DFT results

Formula  Space group  Case  Method  Result
monoclinic Rb2YSbTe4  P2/m  using the K2YSbTe4 cell parameters  r2SCAN  wavenumber of the lowest-lying optical phonon at the Brillouin zone centre (negative if imaginary) 41.32 cm^-1; orientationally averaged electronic relative permittivity εr,∞ 8.267; directionally averaged long-wavelength refractive index 2.875
WRhCu2  P4/mmm  -  SG4  wavenumber of the lowest-lying optical phonon at the Brillouin zone centre (negative if imaginary) 121.7 cm^-1